Simulation summary

compound  case  functional  remark  O 1s binding energy shift in the initial-state approximation, relative to the O mean in the pristine film [eV]  change in the atom's initial-state O 1s binding energy on introducing the defect [eV]
amorphous InGaZnO4 quenched at 3 K/ps  O atom (bonded to 3 In and 1 Ga; 3.88 Å from the defect) at interstitial H (charge +1; as a hydroxyl; nearest metals Ga at 2.5 Å, Ga at 2.6 Å, In at 2.6 Å, In at 2.7 Å and In at 2.7 Å)  DFT (r2SCAN)  not checked against measurements; a learned potential made the glass; without the cell's charged background, about 0.2 eV higher per unit of positive charge; with the core hole its sign may differ  0.28  0.07